Simulation summary

Crystal	Symmetry	System	Theory	Result	experiment
cubic perovskite BaNbO3	Pm-3m	-	PBEsol	theoretical density 6.84 g/cm3; signed distance to the hull of all other phases (positive above) -22 meV atom⁻¹; density of states at the Fermi level 0.24 per eV per atom	-
RbGdO2	R-3m	-	r²SCAN	theoretical density 6.44 g/cm3; signed distance to the hull of all other phases (positive above) -113 meV atom⁻¹; E_coh per atom 5.47 eV per atom	-
Cs2Sn2O3	Pnma	-	r²SCAN	theoretical density 4.71 g/cm3; signed distance to the hull of all other phases (positive above) -68 meV atom⁻¹; E_coh per atom 3.92 eV per atom	density = 4.84 g/cm³ (orthorhombic)
AgCd2InSe4	I-42m	-	r2SCAN+rVV10	theoretical density 5.66 g/cm3; signed distance to the hull of all other phases (positive above) 1 meV atom⁻¹; E_coh per atom 3.02 eV per atom	-
InSiO3	P1	spin-restricted	r²SCAN	theoretical density 4.99 g/cm3; E_coh per atom 5.40 eV per atom	-
enargite-type Cu3PS4	-	-	r²SCAN	theoretical density 4.24 g/cm3; signed distance to the hull of all other phases (positive above) -64 meV atom⁻¹; E_coh per atom 3.73 eV per atom	-
ScTi2N3	P-3m1	-	r²SCAN	theoretical density 5.04 g/cm3; signed distance to the hull of all other phases (positive above) 11 meV atom⁻¹; E_coh per atom 6.64 eV per atom; density of states at the Fermi level 0.35 per eV per atom	-
SrAcCrO4	I4mm	-	r²SCAN	theoretical density 7.39 g/cm3; signed distance to the hull of all other phases (positive above) -5 meV atom⁻¹; E_coh per atom 6.01 eV per atom	-